O vacancy near the interface of a-Al2O3 on ML WSe2, 1.7 Å deep in the a-Al2O3 layer measured from interface 1, bonded to 3 Al / HISS (remark: one site in one model; not converged with the cell's size; a lower structure may be missing; the same calculation in HSE06 missed its lab check) / defect effective U parameter centered on charge state +1 -0.57 eV
an N vacancy near the interface of SiO2 on the polar faces of Al0.25Ga0.75N, 5.9 Å into the Al0.25Ga0.75N from interface 2, the N face, (000-1), of Al0.25Ga0.75N against SiO2, at a site bonded to 2 Al + 2 Ga / HSE06 hybrid DFT (remark: one site in one model; this method missed its lab check) / defect effective U parameter centered on charge state 0 0.16 eV
O vacancy near the interface of the (001) face of monoclinic ZrO2 on amorphous SiO2, 1.9 Å deep in the a-SiO2 layer measured from interface 2, bonded to 2 Si / r2SCAN meta-GGA (remark: one site in one model; not converged with the cell's size; the same calculation in HSE06 missed its lab check) / defect effective U parameter centered on charge state +1 -2.91 eV
S on O's site near the interface of amorphous HfO2 on monolayer MoS2, 1.4 Å into the amorphous HfO2 from interface 2, at a site bonded to 3 Hf / HISS (remark: one site in one model; includes a wider rearrangement of the stack; the same calculation in HSE06 missed its lab check) / defect effective U parameter centered on charge state +1 -2.11 eV